First-principles data

tetragonal Mo2RuAl5 in P4/mmm, tetragonal, substitutional iron impurity at the ruthenium site (Fe_Ru), sublattice concentration 1/4 by DFT-PBEsol => unit-cell parameter a 3.785 Å, c lattice constant 8.157 Å, doped-site bond distance d_avg, averaged over the 12 nearest neighbours 2.671 Å, ΔV_atom/V_atom -0.448 %
hexagonal YRh2Zn3 in P6/mmm, hexagonal, substitutional lithium impurity at the zinc site (Li_Zn), sublattice concentration 1/18 by DFT-r2SCAN => substitution energy E_sub 0.6 eV